Computed values

* amorphous InGaZnO4, In atom (bonded to 5 O; 3.68 Å from the defect) at interstitial H (charge +1; as a hydroxyl; nearest metals Ga at 2.3 Å, Zn at 2.5 Å, Zn at 2.5 Å, In at 2.6 Å and Zn at 2.7 Å): HSE06 on r2SCAN geometries (remark: such values missed their lab check, which had only other elements; a learned potential made the glass) ¹¹⁵In quadrupolar coupling constant C_Q 263 MHz